DFT results

DFT (r2SCAN) run on YLi2Sn2 (P4/nmm) (remark: doubtful: it relaxed to a cell whose proportions differ from the given one's by over 8%; without LO-TO splitting) finished: highest optical phonon frequency at Γ = 514 cm-1
DFT (PBEsol) run on AuSnSb (F-43m) (remark: without LO-TO splitting) finished: highest optical phonon frequency at Γ = 101 cm-1